Calculated properties

DFT-r2SCAN predicts that ZrN (Fm-3m) (under a constant hydrostatic pressure of 4 GPa, in shear on (110) along [1-10], other stresses relaxed, stress and strain counted from the hydrostatic state) has a minimum eigenvalue of the acoustic tensor at 10.5% shear strain of 85.6 GPa. G0W0@r²SCAN + r²SCAN relaxation energies predicts that the Ce$_{\mathrm{Sr}}$ defect in ferroelectric Bi$_2$O$_9$SrTa$_2$ (remark: less sure for a partly filled d or f shell; the host's gap is unsure; a doubtful quasiparticle; not converged with the cell's size; not checked against measurements) has an ε(+2/+1) − E$_v$ of 1.89 eV. r²SCAN+rVV10//rev-vdW-DF2 predicts that the reaction Cu(hfac)2(g) + 2 Zn(C2H5)2(g) → Cu(s) + 2 Zn(C2H5)(hfac)(g) + C2H4(g) + C2H6(g) (hfac: hexafluoroacetylacetonate) (remark: this method missed its lab check, putting depositions too far uphill) has a reaction energy from total electronic energies of -2.39 eV, a Gibbs free energy change at 200 °C for gaseous reactants and products each at 1 bar of -3.14 eV, a Gibbs free energy change at 300 °C for gaseous reactants and products each at 1 bar of -3.30 eV and a Gibbs free energy change at 400 °C for gaseous reactants and products each at 1 bar of -3.45 eV. r²SCAN ΔSCF on r²SCAN+rVV10 geometries predicts that a C atom (in C6H18N3Ti; bonded to 3 H and N; one of 6 alike) of the adsorbed product of the step O-H* + Ti(NMe2)4 → O-Ti(NMe2)3* + HNMe2 on surface-hydroxylated bixbyite-structured Y$_2$O$_3$(111) bearing 3.1 bridge-bonded OH per nm² (θ = 0.52 nm⁻²) (remark: not checked against measurements; the product may have lower forms) has a ΔBE(C 1s) referenced to C with 3 H neighbors and one N neighbor in gaseous Ti(NMe2)4, 8-atom average of -1.01 eV, an initial-state part of the C 1s shift (relative to C bonded to 3 H and N in gaseous Ti(NMe2)4, a mean over 8 such atoms) of 0.00 eV and a final-state (screening) part of the C 1s shift (relative to C bonded to 3 H and N in gaseous Ti(NMe2)4, a mean over 8 such atoms) of -1.01 eV.